| compound | space group | case | functional | calculated direct gap Eg,dir [eV] |
|---|---|---|---|---|
| BaHfAs2O8 | C2/m | in the unit cell of BaHfP2O8 | r²SCAN+D3(BJ) | 5.003 |